Task: estimate the DFT (r2SCAN) result for BeCdHgSe₃ (P3m1).
Answer: lowest zone-center optical phonon frequency (negative if imaginary) 22.84 cm⁻¹